r2SCAN predicts that ordered Ca₀.₂₅Sr₀.₇₅S (No. 123) (remark: without LO-TO splitting) has an ω_max(Γ) of 283 1/cm.
HSE06 gives Ac₄N₂Te₃ (No. 12) (remark: without LO-TO splitting) an ω_max(Γ) of 541 1/cm.
PBEsol predicts that Th₂NAsO (No. 156) (+0.5% equibiaxial strain in (0001)) (remark: without LO-TO splitting) has an ω_max(Γ) of 486 1/cm.
MACE-MPA-0 (machine-learned potential) predicts that WCl₃ (No. 167) (remark: without LO-TO splitting) has an ω_max(Γ) of 303 1/cm.
PBEsol predicts that CoNi₂Al (No. 166) (remark: without LO-TO splitting) has an ω_max(Γ) of 361 1/cm.
r2SCAN gives Ag2CdGeS4 (I-4) (+0.75% biaxial strain in the (001) plane) (remark: without LO-TO splitting) an ω_max(Γ) of 366 1/cm.
r2SCAN+rVV10 predicts that GaSb3Se4Te2 (R3m) (+1.6% biaxial strain in the (0001) plane, other dimensions held) (remark: without LO-TO splitting) has an ω_max(Γ) of 198 1/cm.
r2SCAN predicts that MgCu2SnTe4 (I-42m) (remark: without LO-TO splitting) has an ω_max(Γ) of 270 1/cm.